Calculated properties

According to HSE06 hybrid DFT, orthorhombic PtCa2O4 (space group Pbam, No. 55) has a calculated bandgap of 2.87 eV. At the strained cells' levels (r²SCAN, without spin-orbit coupling) level, rhombohedral MgCN2 (space group R-3m, No. 166) shows a CBM deformation potential E_def of 3.0 eV. According to r2SCAN meta-GGA, the (121) surface of Sc3MoN4 (space group P2/c) has a surface energy per unit area of 1.47 J m⁻². At the r²SCAN, Reuss's bound at 300 K level, pyrochlore Sn2Lu2O7 shows a B_R (300 K, r2SCAN) of 184.2 GPa. At the PET-OMAD, anharmonic (SCPH), on a structure that the potential relaxed and DFT didn't level, orthorhombic AlHf3N (space group Cmcm, No. 63) (temperature: 300) shows a lowest static phonon frequency in the supercell at 300 K (SCPH, machine-learned potential) of 46 cm⁻¹, a SCPH static frequency of the lowest cell-doubling phonon at 300 K with an MLIP of 48 cm⁻¹, a degree of anharmonicity at 300 K with zero-point vibrations included (SCPH, ML potential) of 0.16, a MLIP-based SCPH lattice vibrational free energy at 300 K of -3.9 meV/atom, a minimum T with no imaginary phonon modes (SCPH + MLIP) of 0.0 K and a MLIP-based SCPH anharmonicity σ at T = 300 K excluding zero-point fluctuations of 0.15. At the r2SCAN meta-GGA level, tetragonal Ga2Ag4Ca (space group P42/mnm, No. 136) shows an enthalpy of formation of -0.21 eV/atom. At the r2SCAN meta-GGA level, the (100) surface of cubic Cd3MgSe4 (space group P-43m, No. 215) shows a surface energy per unit area of 0.50 J m⁻². At the r2SCAN meta-GGA level, orthorhombic PdLu2Si3 (space group Pmm2, No. 25) shows an enthalpy of formation of -0.81 eV/atom. At the Boltzmann equation in r²SCAN+rVV10 level, monoclinic ScNdCl3 (space group C2/m, No. 12) shows a fraction of the phonon thermal conductivity carried by interband tunneling at 300 K (r2SCAN BTE) of 2.42 %, a max-to-min anisotropy ratio of the phonon thermal conductivity at 300 K from r²SCAN BTE calculations of 6.27, a lattice thermal conductivity along the least conductive direction at 300 K (BTE, r2SCAN) of 1.22 W/m-K, a ⟨Γ/ω⟩ (phonon BTE, r2SCAN, 300 K) of 1.43 % and an average lattice thermal conductivity at 300 K (r2SCAN+rVV10) of 4.2 W/m-K. At the Boltzmann equation in r²SCAN, with Ge's mass set to 28.1 level, GeSi3 (space group P-4m2) (temperature: 300, mass of: Ge, mass: 28.1) shows an off-diagonal share of the phonon thermal conductivity at 300 K from r2SCAN Boltzmann transport with one atomic species assigned a different mass of 0.00 %, a four-phonon scattering fraction for heat-carrying modes at 300 K from the Boltzmann transport equation with r2SCAN and an altered atomic mass for one element of 7.0 %, a phonon mean free path at 50% cumulative lattice thermal conductivity at 300 K (BTE, r2SCAN, one element's mass changed) of 406.8 nm, a κ_ph,a (300 K, r2SCAN BTE, modified mass for one atomic species) of 142.81 W/m-K, a phonon thermal conductivity along the b axis at T = 300 K from r²SCAN Boltzmann transport calculations with the mass of one atomic species modified of 142.81 W/m-K and a lattice thermal conductivity along the c axis at 300 K (BTE, r2SCAN, one element's mass modified) of 135.97 W/m-K. At the phonons alone in PBEsol, with the spins held in order, at 300 K level, full-Heusler TiCo2Ge shows an electron mean free path due to electron-phonon scattering at 300 K of 6.3 nm and an intrinsic (phonon-limited) resistivity ρ at 300 K of 42.03 μΩ cm. At the r²SCAN+rVV10 level, orthorhombic ZnCsI3 (space group Cmc21, No. 36) shows an enthalpy of formation of -1.15 eV/atom. At the r2SCAN meta-GGA level, the (001) surface of tetragonal Pr5As4S (space group I4/m, No. 87) shows a work function of 3.29 eV. At the HSE06 hybrid DFT level, tetragonal PdCaF4 (space group I4/mcm, No. 140) shows a calculated minimum vertical gap between the valence and conduction bands of 3.44 eV. At the r2SCAN meta-GGA level, orthorhombic ZnCu2GeTe2S2 (space group Pmn21, No. 31) (temperature: 600, carriers: electrons, doping: 19) shows an input longitudinal modulus for the AMSET calculation of 102 GPa. According to r²SCAN+rVV10, rhombohedral BSe (space group R-3m, No. 166) has a magnetic moment per atom of 0.00 μ_B/atom.